First-principles data

| Crystal | Symmetry | System | Theory | Remark | E_surf [J/m^2] |
|---|---|---|---|---|---|
| tetragonal potassium mercury oxide K2HgO2 | I4/mmm | (1 0 0)-oriented surface, 7.8 Å film | DFT (PBE) | doubtful: it includes the strain energy of another functional's geometry | 0.4 |